DFT results

hybrid DFT (HSE06) gives Ge on Al's site next to Mg on Al's site in α-Al2O3 in R-3c (charge -1, spin 1/2, about C3 symmetry, nucleus: Al with 6 O at 1.83 to 1.99 Å, 2.83 Å from the atom with the most spin, mean of 3 alike) (remark: this charge is never the stable one; the isotropic part lacks core polarization) a ²⁷Al principal hyperfine constant A_ii (smallest in magnitude) of -3.25 MHz, an intermediate-magnitude principal value of the ²⁷Al hyperfine tensor of -4.56 MHz and a largest-magnitude principal value of the ²⁷Al hyperfine tensor of -4.84 MHz. hybrid DFT (HSE06) gives Mn substituting for Al (Mn_{Al}) in wurtzite AlN in P6_3mc (charge 0, spin 2, about C3v symmetry, nucleus: Al with 4 N at 1.89 to 1.90 Å, 4.35 Å from the atom with the most spin, mean of 3 alike) (remark: the isotropic part lacks core polarization) a ²⁷Al principal hyperfine constant A_ii (smallest in magnitude) of -0.21 MHz, an intermediate-magnitude principal value of the ²⁷Al hyperfine tensor of -0.21 MHz and a largest-magnitude principal value of the ²⁷Al hyperfine tensor of 0.54 MHz.